First-principles data

crystal	symmetry	theory	theoretical excess of the least direct gap over the band gap by G0W0, before the exciton [eV]
InGaTeO6	P321	G0W0@r2SCAN	0.04